{"formula": "a-InGaZnO4 (cooling rate 3 K/ps)", "case": "O atom (bonded to 1 In, 1 Ga and 2 Zn; 3.50 Å from the defect) at interstitial H (charge +1; as a hydroxyl; nearest metals Zn at 2.4 Å, Zn at 2.5 Å, In at 2.6 Å, In at 2.8 Å and Ga at 3.3 Å)", "xc": "DFT-r2SCAN", "remark": "not checked against measurements; a learned potential made the glass; without the cell's charged background, about 0.2 eV higher per unit of positive charge; with the core hole its sign may differ", "initial-state O 1s binding-energy shift (relative to its element's mean in the defect-free film) [eV]": 0.64, "initial-state O 1s binding-energy shift (relative to the same atom without the defect) [eV]": 0.18}
{"formula": "the reaction CCCC* → 2 C2* on Al/Ir-terminated IrAl(110)", "xc": "rev-vdW-DF2", "remark": "this method missed its lab check", "activation barrier from the adsorbed reactant [eV]": 1.41}